| Formula | Symmetry | Method | Energy above the hull (EAH) [meV atom⁻¹] | Atomization energy per atom [eV atom⁻¹] | ρ [g/cc] | Formation enthalpy with spin-orbit coupling [eV atom⁻¹] |
|---|---|---|---|---|---|---|
| Gd2 Se2 Te1 | #71 | r²SCAN+rVV10 | 33 | 5.26 | 6.10 | -1.959 |